Q: What does optB88-vdW//rev-vdW-DF2 give for H abstraction from N2H4* to give NH2NH* and H* on Mo(110) bearing 1.7 PhEt per nm² (1.75 nm² cell, PhEt: ethylbenzene) (remark: not checked against measurements; the search may have missed a lower arrangement of the layer)?
A: The energy change of the surface reaction, each species adsorbed on its own is -1.42 eV.

Q: What does PBE0-D3(BJ) on r²SCAN+rVV10 geometries give for the reaction Si-O + NH3 → Si-NH2 + H-O of one molecule with one Si-O bond in fluorosilicate glass (SiOF) with 7% F (modelled as Si36F8O68) (at one 1.62 Å bond picked as typical, with the attacked Si bonded to 4 O, and the leaving O to 2 Si at an angle of 141° to the bond) (remark: the same calculation in r2SCAN+rVV10 missed its lab check on reaction energies; the glass is a bond-switching model)?
A: The net reaction energy E_rxn (reference: molecule in vacuum and empty glass matrix, negative values favorable) is 0.72 eV.

Q: What does r²SCAN+rVV10//rev-vdW-DF2 give for the dehydrogenation of CH3CH2OH* to CH3CH2O* by adsorbed N,N'-dimethylacetamidinate to form the adsorbed amidine on Ni(111) (HMe-amd: N,N'-dimethylacetamidine, Me-amd: N,N'-dimethylacetamidinate) (remark: not checked against measurements)?
A: The energy change of the surface reaction, each species adsorbed on its own is -0.41 eV.

Q: What does rev-vdW-DF2 give for the reaction Ru(chd)(CO)2* → Ru(chd)(CO)* + CO* on Ru(10-15) (chd: 1,3-cyclohexadiene) (remark: this method puts whole depositions too far uphill)?
A: The energy change of the surface reaction, each species adsorbed on its own is -0.20 eV.

Q: What does r²SCAN+rVV10//rev-vdW-DF2 give for the reaction W(OH)* + H* → W* + H2O* on W(110) (remark: this method puts whole depositions too far uphill)?
A: The energy change of the surface reaction, each species adsorbed on its own is 1.62 eV.

Task: estimate the optB88-vdW//rev-vdW-DF2 result for Al(N(CH3)2)3* + TaF5* → Al(N(CH3)2)3F* + TaF4* on the Al-terminated Al3Ta(110) surface (remark: this method puts whole depositions too far uphill).
Answer: energy change of the surface reaction, each species adsorbed on its own -0.06 eV

Task: estimate the rev-vdW-DF2 result for the reaction chain-C6* → 2 CCC* on Si-terminated tetragonal MoSi2(112) (chain-C6: a chain of bare carbon atoms) (remark: not checked against measurements; the surface itself rearranges).
Answer: energy change of the surface reaction, each species adsorbed on its own 0.54 eV

Task: estimate the rev-vdW-DF2 result for cleavage of the Al–CH3CH(CH2)CH3 bond in adsorbed Al(CH3CH(CH2)CH3)Cl2, yielding AlCl2* + CH3CH(CH2)CH3*, on Al/Ir-terminated IrAl(110) (remark: this method puts whole depositions too far uphill).
Answer: energy change of the surface reaction, each species adsorbed on its own -0.21 eV

Q: What does optB88-vdW//rev-vdW-DF2 give for breakdown of CH2C already adsorbed on iridium (111) into CH2* and adsorbed C (remark: not checked against measurements)?
A: The energy change of the surface reaction, each species adsorbed on its own is 0.71 eV.

Task: estimate the RPBE//rev-vdW-DF2 result for bond scission in SiH2Cl* yielding SiH2* + Cl* on Si-terminated TiSi(210) (axes chosen so that b < c < a) (remark: not checked against measurements).
Answer: energy change of the surface reaction, each species adsorbed on its own -0.19 eV

Task: estimate the HSE06-D3(BJ)//r²SCAN+rVV10 result for the reaction O-H* + WF6 → O-WF5* + HF (first ligand exchange) on hydroxylated monoclinic HfO2(001), with 7.6 bridging OH per nm² (1.06 nm² cell) (remark: not checked against measurements; other bonds change too).
Answer: ΔE from infinitely separated reactants to infinitely separated products -1.76 eV and reaction energy from isolated reactants to adsorbed products (before desorption) -0.72 eV

Task: estimate the optB88-vdW//rev-vdW-DF2 result for the reaction TaI* + H* → Ta* + HI* on N-terminated ε-TaN(10-11) (remark: this method puts whole depositions too far uphill).
Answer: energy change of the surface reaction, each species adsorbed on its own 2.81 eV

Task: estimate the r²SCAN+rVV10 result for the reaction Ge2H6 → GeH2(GeH3)* + H* on dimerized (100) face of Si0.5Ge0.5 (2×1 reconstruction, every dimer atom singly Cl-terminated) (1.22 nm² periodic slab model) (remark: not checked against measurements; one random arrangement of the alloy).
Answer: E(adsorbed products) − E(separated reactants) 0.19 eV

Q: What does rev-vdW-DF2 give for the reaction CH3CHCH* → CH2CHCH* + H* on N/Ti-terminated TiN(100) (remark: not checked against measurements)?
A: The energy change of the surface reaction, each species adsorbed on its own is 1.07 eV.

Q: What does RPBE//rev-vdW-DF2 give for the reaction AlF2I* → AlFI* + F* on Al/Co-terminated CoAl(110) (remark: this method puts whole depositions too far uphill; a pose with a barely broken bond is lower; a bond is so stretched that an adsorbate may be little more than its pieces)?
A: The energy change of the surface reaction, each species adsorbed on its own is -0.12 eV.

Task: estimate the RPBE//rev-vdW-DF2 result for CHC(C)O* dissociation into CCO* and CH* on Cu(111) (remark: not checked against measurements).
Answer: energy change of the surface reaction, each species adsorbed on its own -0.88 eV

Task: estimate the RPBE//rev-vdW-DF2 result for N loss from CH2N* to give CH2* and N* on Si-terminated C49-TiSi2(021) (a axis shortest, b axis longest) (remark: not checked against measurements).
Answer: energy change of the surface reaction, each species adsorbed on its own -0.57 eV

Task: estimate the RPBE//rev-vdW-DF2 result for the reaction SiH3F* → SiH3* + F* on Co/Si-terminated CoSi(100) (remark: not checked against measurements).
Answer: energy change of the surface reaction, each species adsorbed on its own 0.03 eV

Task: estimate the HSE06-D3(BJ)//r²SCAN+rVV10 result for the reaction N-H* + MoO2(acac)2 → N-MoO2(acac)* + Hacac (MoO2(acac)2 = bis(acetylacetonato)dioxomolybdenum) at a full inhibitor layer of acetic acid (bound by AcOH + NH2* → C2H3O2* + NH3; 4.3 per nm²) on a-Si3N4 with an areal density of 4.3 per nm² for NH2 and 4.3 per nm² for NH (1.16 nm² periodic slab model) (remark: not checked against measurements; its edge-sharing tetrahedra may be unusually reactive; one patch of a glass that a learned potential made; the slab has a lower form).
Answer: E(adsorbed products) − E(separated reactants) 0.03 eV and overall energy change of reaction from isolated reactants to isolated products -0.21 eV

Task: estimate the optB88-vdW//rev-vdW-DF2 result for the elementary step CH3N* + * → CH2N* + H* on NbSi2(10-12) with Si termination (remark: not checked against measurements; the surface itself rearranges).
Answer: energy change of the surface reaction, each species adsorbed on its own 0.26 eV

Q: What does RPBE//rev-vdW-DF2 give for the reaction AlH(CH3)I* → Al(CH3)I* + H* on Al-terminated θ-CuAl2(001) (remark: this method puts whole depositions too far uphill)?
A: The energy change of the surface reaction, each species adsorbed on its own is 0.17 eV.

Q: What does optB88-vdW//rev-vdW-DF2 give for the reaction Rh(acac)* + H* → Rh* + Hacac* on Si-terminated MnP-type RhSi(011) (axes b < a < c) (Hacac: acetylacetone (enol), acac: acetylacetonate) (remark: this method puts whole depositions too far uphill)?
A: The energy change of the surface reaction, each species adsorbed on its own is 1.30 eV.

Q: What does r²SCAN+rVV10//rev-vdW-DF2 give for CH3CH(CH3)NCHCH* dissociation into CH3CH(CH3)N* and C2H2* on the Ni/Si-terminated NiSi(111) surface (remark: not checked against measurements)?
A: The energy change of the surface reaction, each species adsorbed on its own is -0.23 eV.

Q: What does rev-vdW-DF2 give for the reaction Mo(NH2)F6* → Mo(NH2)F5* + F* on Mo/N-terminated β-Mo2N(001) (remark: this method puts whole depositions too far uphill)?
A: The energy change of the surface reaction, each species adsorbed on its own is -0.99 eV.

Task: estimate the rev-vdW-DF2 result for the reaction Co(cyclo[CCHCHCHCH])(Cp)* → Co(Cp)* + cyclo[CCHCHCHCH]* on Co(0001) (remark: this method puts whole depositions too far uphill).
Answer: energy change of the surface reaction, each species adsorbed on its own 0.67 eV

Q: What does optB88-vdW//rev-vdW-DF2 give for surface decomposition of SiHBr2* to SiHBr* + Br* on the Si termination of tetragonal-phase WSi2(112) (remark: not checked against measurements; the surface itself rearranges)?
A: The energy change of the surface reaction, each species adsorbed on its own is -0.41 eV.

Task: estimate the rev-vdW-DF2//r²SCAN+rVV10 result for the reaction [CH2O3S]H* + RuO4 → [CH2O3S]ORuO2(OH)* at a full inhibitor layer of methanesulfonic acid (bound by MeSO3H + OH* → CH3SO3* + H2O; 3.4 per nm²), less one molecule per cell, on amorphous SiO2 surface with an OH density of 4.1 nm⁻² (1.45 nm² periodic slab model) (remark: not checked against measurements; one patch of a glass that a learned potential made; the slab has a lower form).
Answer: E(adsorbed products) − E(separated reactants) -0.51 eV

Task: estimate the rev-vdW-DF2//r²SCAN+rVV10 result for the reaction PH3(g) → PH2* + H* (dissociative adsorption; PH2 goes to the Ge atom and H to the P atom) at the two atoms of one dimer (bare Ge and bare P) on clean Ge(001) 2×1 (2.56 nm² simulation cell) (remark: not checked against measurements).
Answer: energy change on going from the separated reactants to the product -1.10 eV

Task: estimate the r²SCAN+rVV10//rev-vdW-DF2 result for the reaction HCl* → Cl* + H* on Al-terminated γ-TiAl(110) (remark: not checked against measurements; the slab's lower magnetic state isn't used).
Answer: energy change of the surface reaction, each species adsorbed on its own -1.74 eV

Q: What does ωB97M-V//r²SCAN+rVV10 give for the reaction SiCl2(g) → SiCl2* (addition to dangling bonds; the Si atom bridges the two sites) at an atom of a step's edge and a top atom bonded to it (bare C and bare Si) on otherwise H-covered 4H-SiC(0001) with bilayer steps (2.62 nm² cell) (remark: not checked against measurements)?
A: The energy change on going from the separated reactants to the product is -2.11 eV.

Task: estimate the optB88-vdW//rev-vdW-DF2 result for the elementary step PF3* + * → PF2* + F* on Mo3Si(110) with Si termination (remark: not checked against measurements).
Answer: energy change of the surface reaction, each species adsorbed on its own -0.16 eV

Q: What does r²SCAN+rVV10//rev-vdW-DF2 give for the reaction Rh(cyclo[CCHCHCHCH])(cod)* → Rh(cod)* + cyclo[CCHCHCHCH]* on Rh(211) (cod: 1,5-cyclooctadiene) (remark: this method puts whole depositions too far uphill; the slab's lower magnetic state isn't used)?
A: The energy change of the surface reaction, each species adsorbed on its own is -0.50 eV.